Calculations on CsPbF3 (space group Amm2) with r2SCAN+rVV10 yield a shear modulus μ of 5 GPa and a Young's modulus of 14.3 GPa. Calculations on stibiocolumbite (NbSbO4) with r²SCAN yield a shear modulus μ of 43 GPa and a Young's modulus of 107 GPa. Calculations on GeP2 (space group Pmc2_1) with r²SCAN yield a shear modulus μ of 14.7 GPa and a Young's modulus of 35.7 GPa. With r²SCAN, we obtain for AlZrF7 (space group Cmme) a shear modulus μ of 64.3 GPa and a Young's modulus of 156 GPa. Calculations on TbScTa2O8 (space group P2) with r²SCAN yield a shear modulus μ of 50.9 GPa and a Young's modulus of 136 GPa. With r²SCAN, we obtain for BaHo2O4 (space group Pnma) a shear modulus μ of 67 GPa and a Young's modulus of 171 GPa. With r²SCAN, we obtain for PbHf(BO3)2 (space group R-3) a shear modulus μ of 50 GPa and a Young's modulus of 130 GPa. Calculations on Y2BiIn3O9 (space group P6_3cm) with r²SCAN yield a shear modulus μ of 59 GPa and a Young's modulus of 157 GPa.